First-principles data

Task: estimate the PBEsol ΔSCF on r2SCAN+rVV10 geometries result for a Br atom (bonded to Al) of intact adsorbed AlBr3 on bare Cu(111) surface (coverage 1.14 per nm²) (remark: its lab check passed, but had no case like this).
Answer: Br 3d5/2 core-electron binding energy (CEBE) from E_F on a scale anchored to one measured line 68.98 eV

Task: estimate the r2SCAN ΔSCF on r2SCAN+rVV10 geometries result for a Br atom (bonded to 3 Ru of the surface; one of 2 alike) of reacted SiBr4 (split into Br2Si (on O and Ru) and 2 × Br (on Ru)) on Ru(0001) slab with an ordered (2×2) overlayer of O adatoms in threefold hcp positions (¼ monolayer) (coverage 0.99 per nm²) (remark: its lab check passed, but had no case like this; other products may be lower).
Answer: Br 3d5/2 core-electron binding energy (CEBE) from E_F on a scale anchored to one measured line 68.91 eV